DFT results

Q: What does HSE06 give for Ba1 La2 Se4 (I-42d) (remark: with a line 96% as strong at 149 cm⁻¹)?
A: The frequency of the strongest infrared line in HSE06 is 123 cm⁻¹.

Q: What does HSE06 give for Ba3 Ir2 O9 (R3m)?
A: The frequency of the strongest infrared line in HSE06 is 689 cm⁻¹, the strength of the strongest infrared line in HSE06 is 2423 km/mol per formula unit, the strength per volume of all the infrared lines in HSE06 is 41.19 km/mol per Å³, the share of the strongest infrared line in the strength of all, in HSE06 is 28 % and the highest vibration at Γ, without the longitudinal shift, in HSE06 is 809 cm⁻¹.

Task: estimate the HSE06+D3 result for H2 Zn1 (Cmce) (remark: relaxed again to an a axis 28% shorter than its try's, with a line 98% as strong at 473 cm⁻¹).
Answer: frequency of the strongest infrared line in HSE06 454 cm⁻¹

Task: estimate the HSE06 result for BaSrMg2Zn2P4 (P21/m) (remark: with a line 82% as strong at 350 cm⁻¹).
Answer: frequency of the strongest infrared line in HSE06 303 cm⁻¹

Task: estimate the HSE06 result for Cu1 Pr1 Ra1 S3 (Pnma) (remark: with a line 92% as strong at 180 cm⁻¹).
Answer: frequency of the strongest infrared line in HSE06 201 cm⁻¹

Task: estimate the HSE06 result for S4 Sn1 Sr3 (R-3m) (remark: with a line 80% as strong at 184 cm⁻¹).
Answer: frequency of the strongest infrared line in HSE06 145 cm⁻¹

Task: estimate the HSE06 result for Ag2MgGeS4 (Pc) (remark: with a line 97% as strong at 338 cm⁻¹).
Answer: frequency of the strongest infrared line in HSE06 393 cm⁻¹

Task: estimate the HSE06 result for brookite TiO2 (Pbca) (remark: with a line 94% as strong at 243 cm⁻¹).
Answer: frequency of the strongest infrared line in HSE06 218 cm⁻¹

Q: What does HSE06 give for marcasite LiO2 (remark: with a line 87% as strong at 406 cm⁻¹)?
A: The frequency of the strongest infrared line in HSE06 is 295 cm⁻¹.

Task: estimate the HSE06 result for Ni1 O4 Zn3 (Cmc21) (remark: with a line 99% as strong at 369 cm⁻¹).
Answer: frequency of the strongest infrared line in HSE06 412 cm⁻¹

Q: What does HSE06 give for KAg2SbS4 (I-42m) (remark: with a line 89% as strong at 215 cm⁻¹)?
A: The frequency of the strongest infrared line in HSE06 is 383 cm⁻¹.

Q: What does HSE06 give for B6 Ba6 O18 Sr1 Zr1 (R-3) (remark: with a line 100% as strong at 1155 cm⁻¹)?
A: The frequency of the strongest infrared line in HSE06 is 1318 cm⁻¹.

Q: What does HSE06 give for kagome-staircase Ni3V2O8 (remark: with a line 85% as strong at 661 cm⁻¹)?
A: The frequency of the strongest infrared line in HSE06 is 807 cm⁻¹.

Q: What does HSE06+D3 give for SbCl2F (Pnma) (remark: with a line 90% as strong at 75 cm⁻¹)?
A: The frequency of the strongest infrared line in HSE06 is 269 cm⁻¹.